Calculated properties

[r2SCAN meta-GGA] (011)-oriented indium oxide fluoride surface (space group Fddd, orthorhombic), a half-occupied layer of F termination above O: surface energy γ = 0.85 J/m²
[r2SCAN meta-GGA] (101)-oriented SrIrPtSn₂ surface (space group P4/nmm, tetragonal), 2 Sr termination above PtSn and, on the other side, PtSn termination above IrSn: averaged surface energy E_surf = 0.98 J/m², mean surface stress (fxx + fyy)/2 (tension positive) = 0.8 N/m
[r2SCAN with HSE06 band edges] potassium tetrahydrogallate (space group Pnma, orthorhombic), Sr(K) center, at the chemical potentials of the host's decomposition phases: defect formation energy at mid-gap = -0.14 eV
[r2SCAN meta-GGA] (001)-oriented Cu₂FeSiSe₄ surface (space group I4̄2m, tetragonal), a half-occupied layer of Cu termination above 2 Se: surface energy γ = 0.37 J/m²